Computed values

A Zn atom (bonded to 4 O at 1.90 to 2.19 Å) in non-crystalline InGaZnO4 (non-defective cell, melt-quench realization 2) was studied in LAK on r2SCAN geometries (remark: such values missed their lab check; a learned potential made the glass), where its quadrupole coupling C_Q of ⁶⁷Zn equals -32.1 MHz.

Within rev-vdW-DF2//r2SCAN+rVV10, an inhibitor layer of (dimethylamino)trimethylsilane (bound by SiMe3(NMe2) → SiC3H9* + C2H6N*, opening a bond of the surface) on dried amorphous SiO2, with strained, exposed Si and 1.4 free OH per nm² (1.45 nm² cell) (remark: r2SCAN+rVV10 missed its lab check on layers' densities and losses; one more molecule would fit; one patch of a glass that a learned potential made; the slab has a lower form) is found to have a saturation coverage (until sites run out or further molecules gain over 1.0 eV less than the first) of 0.7 molecules per nm².